{"formula": "V13Cr3", "sg": "Amm2", "case": "neutral V-on-Cr antisite (next to 1 Cr and 7 V), 32-atom cell", "xc": "DFT (LDA)", "density of states within about 0.4 eV of the Fermi level [states/eV per atom]": 1.416}
{"formula": "AlZr2C", "sg": "R-3m", "xc": "PBEsol+SOC", "density of states within about 0.4 eV of the Fermi level [states/eV per atom]": 0.423}
{"formula": "Ti2Ta5C7", "sg": "R-3m", "case": "Zr(Ti) defect, 16.7% Zr doping", "xc": "DFT-PBEsol", "density of states within about 0.4 eV of the Fermi level [states/eV per atom]": 0.292}
{"formula": "Sn2Al4Ca3", "sg": "P31m", "case": "Ga(Sn) defect, 1 in every 6 substituted", "xc": "OFR2", "density of states within about 0.4 eV of the Fermi level [states/eV per atom]": 0.326}
{"formula": "L21 Fe2MnSi", "case": "Lu(Mn) defect, 1 in every 8 substituted", "xc": "LDA (VWN)", "density of states within about 0.4 eV of the Fermi level [states/eV per atom]": 0.789, "spin polarisation near the Fermi level [%]": 68.61, "net spin moment of the cell [μB]": 19.99, "largest spin moment on one atom [μB]": 2.441}
{"formula": "CoCs2F6", "sg": "Fm-3m", "case": "Al(Co) defect, 1 in every 4 substituted", "xc": "DFT-PBEsol", "density of states within about 0.4 eV of the Fermi level [states/eV per atom]": 0.592, "spin polarisation near the Fermi level [%]": -59.44, "net spin moment of the cell [μB]": 3.995, "largest spin moment on one atom [μB]": 0.989}
{"formula": "Ir3Ru", "sg": "Pm-3m", "xc": "DFT-HSE06", "density of states within about 0.4 eV of the Fermi level [states/eV per atom]": 0.671}
{"formula": "Ni2MoSi3", "sg": "Pmc2_1", "xc": "DFT (LDA)", "density of states within about 0.4 eV of the Fermi level [states/eV per atom]": 0.271}
{"formula": "Ga3RuCa2", "sg": "P6_3/mmc", "xc": "DFT-HSE06", "density of states within about 0.4 eV of the Fermi level [states/eV per atom]": 0.441}
{"formula": "Ta13W3", "sg": "Amm2", "case": "neutral Ta vacancy (site 3 of 7), 32-atom cell", "xc": "r²SCAN+D3(BJ)-ATM", "density of states within about 0.4 eV of the Fermi level [states/eV per atom]": 1.035}
{"formula": "Pb3La5Sb", "sg": "P6_3/mcm", "xc": "DFT (LDA)", "density of states within about 0.4 eV of the Fermi level [states/eV per atom]": 0.857}
{"formula": "InLa4Cl5", "sg": "P-1", "xc": "DFT-r2SCAN", "density of states within about 0.4 eV of the Fermi level [states/eV per atom]": 0.509}
{"formula": "Sn9La2Mg", "sg": "P4/mmm", "xc": "DFT-PBEsol", "density of states within about 0.4 eV of the Fermi level [states/eV per atom]": 0.502}
{"formula": "Rh2Ca2As", "sg": "P-1", "case": "P(As) defect, 1 in every 6 substituted", "xc": "DFT-r2SCAN", "density of states within about 0.4 eV of the Fermi level [states/eV per atom]": 0.315}
{"formula": "NiPtZr2Ge4", "sg": "Pm", "case": "Sb(Ge) defect (next to 2 Ni and 1 Pt), 1 in every 16 substituted", "xc": "DFT (LDA)", "density of states within about 0.4 eV of the Fermi level [states/eV per atom]": 0.520}
{"formula": "YB4", "sg": "P4/mbm", "case": "Br(B) defect (site 2 of 3), 1 in every 32 substituted", "xc": "DFT-r2SCAN", "density of states within about 0.4 eV of the Fermi level [states/eV per atom]": 0.152}